Formula; System; Method; Remark; Result
Rh(111)/Pca2_1-Hf0.5Zr0.5O2(111)/Rh(111) junction in short circuit; 6 cation planes thick, ordered alloy, fcc Rh strained to fit the film, abrupt single-domain model, polarization counted from cubic fluorite, with 1/2 O removed for each outermost cation at its top interface; PBEsol on r2SCAN+rVV10 geometries; not checked against measurements; "Φ_Bn(P↑) − Φ_Bn(P↓), averaged over both interfaces -0.02 eV; E_up − E_down per unit area -0.03 J/m^2"
wurtzite Al0.67Sc0.33N(0001) capacitor with short-circuited Pt(111) electrodes; 8 cation planes thick, ordered alloy with zigzag chains of the rarer cation, fcc Pt strained to fit the film, single domain, with 1/3 F added for each outermost cation at its top interface; PBEsol on r2SCAN+rVV10 geometries; "not checked against measurements; an interface reacted"; "Φ_Bn(P↑) − Φ_Bn(P↓), averaged over both interfaces -0.73 eV; E_up − E_down per unit area -0.24 J/m^2"
short-circuited capacitor of wurtzite Al0.67Sc0.33N (0001) between a Pt(111) bottom electrode and a Pd(111) top electrode; 8 cation planes thick, ordered alloy with zigzag chains of the rarer cation, fcc Pt and fcc Pd strained to fit the film, abrupt single-domain model; PBEsol on r2SCAN+rVV10 geometries; not checked against measurements; "Φ_Bn(P↑) − Φ_Bn(P↓), averaged over both interfaces -0.27 eV; E_up − E_down per unit area 0.10 J/m^2"
tetragonal P4mm PbZr0.5Ti0.5O3(001) ferroelectric capacitor with Ag(001) electrodes under short-circuit boundary conditions; 16 cation planes thick, ending in (Zr,Ti)O2 below and PbO above, ordered alloy, fcc Ag strained to fit the film, single domain; LDA on r2SCAN+rVV10 geometries; "not checked against measurements; sensitive to the k-mesh; an interface reacted; a band edge may be pinned at the Fermi level"; Φ_Bn(P↑) − Φ_Bn(P↓), averaged over both interfaces 0.62 eV
short-circuited TiN(111)/Pca2_1-Hf0.5Zr0.5O2(001)/TiN(111) heterostructure with each electrode terminated by its N plane; 8 cation planes thick, ordered alloy, rock-salt TiN strained to fit the film, abrupt single-domain model, polarization counted from cubic fluorite, with 1 O removed for each outermost cation at its top interface; PBEsol on r2SCAN+rVV10 geometries; "not checked against measurements; an electrode reconstructed"; "Φ_Bn(P↑) − Φ_Bn(P↓), averaged over both interfaces -2.11 eV; E_up − E_down per unit area 1.57 J/m^2"
shorted FeCAP made of (001)-oriented Pca21 Hf0.5Zr0.5O2 and Mo(110) electrodes; 8-cation-plane ordered-alloy film, bcc Mo electrodes strained to the film's in-plane lattice, abrupt monodomain model, P referenced to cubic fluorite, top electrode's interfacial plane replaced by Ti; r2SCAN+rVV10; "not checked against measurements; a band edge is near the Fermi level in r2SCAN+rVV10, so carriers may spill into the film; electrons in the film probably pin an interface's barrier"; Φ_Bn(P↑) − Φ_Bn(P↓), averaged over both interfaces -0.46 eV
shorted parallel-plate capacitor made of (0001)-oriented WZ AlN and (111)-oriented, titanium-terminated TiN electrodes; 8 cation planes thick, rock-salt TiN strained to fit the film, abrupt single-domain model, with 2/3 N added for each outermost cation at its top interface; LDA on r2SCAN+rVV10 geometries; "not checked against measurements; an electrode reconstructed"; "Φ_Bn(P↑) − Φ_Bn(P↓), averaged over both interfaces -0.19 eV; E_up − E_down per unit area -3.69 J/m^2"
shorted FeCAP made of (001)-oriented Pca21 Hf0.5Zr0.5O2 and W(110) electrodes; 8-cation-plane ordered-alloy film, bcc W electrodes strained to the film's in-plane lattice, abrupt monodomain model, P referenced to cubic fluorite, top electrode's interfacial plane replaced by Ru; LDA on r2SCAN+rVV10 geometries; "not checked against measurements; an electrode reconstructed"; "Φ_Bn(P↑) − Φ_Bn(P↓), averaged over both interfaces 0.05 eV; E_up − E_down per unit area -0.65 J/m^2"
wurtzite Al0.67Sc0.33N(0001) capacitor with short-circuited W(110) electrodes; 8 cation planes thick, ordered alloy with zigzag chains of the rarer cation, bcc W strained to fit the film, abrupt single-domain model, with 2/3 N added for each outermost cation at its top interface; TASK on r2SCAN+rVV10 geometries; "not checked against measurements; an electrode reconstructed"; Φ_Bn(P↑) − Φ_Bn(P↓), averaged over both interfaces -0.24 eV
Ir(111)/Pca2_1-Hf0.5Zr0.5O2(111)/Ir(111) junction in short circuit; 6 cation planes thick, ordered alloy, fcc Ir strained to fit the film, abrupt single-domain model, polarization counted from cubic fluorite, with 1/2 O removed and 1/2 F added for each outermost cation at its top interface; RPBE on r2SCAN+rVV10 geometries; not checked against measurements; "Φ_Bn(P↑) − Φ_Bn(P↓), averaged over both interfaces 0.03 eV; E_up − E_down per unit area 0.01 J/m^2"
short-circuited Ru(0001)/wurtzite AlN(0001)/Ru(0001) capacitor; 8 cation planes thick, hcp Ru strained to fit the film, abrupt single-domain model, with 1/3 H added for each outermost cation at its top interface; r2SCAN+rVV10; "not checked against measurements; sensitive to the k-mesh"; Φ_Bn(P↑) − Φ_Bn(P↓), averaged over both interfaces -0.10 eV
a shorted capacitor of wurtzite Al0.67Sc0.33N (0001) between Ti-ended TiN(111) electrodes; 8 cation planes thick, ordered alloy with zigzag chains of the rarer cation, rock-salt TiN strained to fit the film, abrupt single-domain model, with Sc in place of all the outermost cations at its top interface; r2SCAN+rVV10; "not checked against measurements; the electrode is strained by up to 5.6%; carriers spilled into the film in r2SCAN+rVV10, so barriers and fields reflect a pinned band edge, not the interface"; "Φ_Bn(P↑) − Φ_Bn(P↓), averaged over both interfaces 0.40 eV; top electrode (TE) bias at which neither polarisation direction is energetically favoured (first-order approximation) -0.19 V"